crystal & symmetry & system & functional & remark & result \\
\hline
monoclinic Pd2AuIn4 & C2/m, No. 12 & shear strain of +1.5% between the [010] and [001] directions & PBEsol & doubtful: the k-mesh, or the interpolation on it, may be too coarse; without LO-TO splitting & top zone-centre optical mode 168 cm^-1 \\
triclinic Li2InAlSeS3 & P1, No. 1 & (001) in-plane biaxial strain of +0.8% & PET-MAD-S 1.6 (machine-learned potential) & - & lowest optical-branch frequency at the BZ center (negative for an imaginary mode) 92.56 cm^-1 \\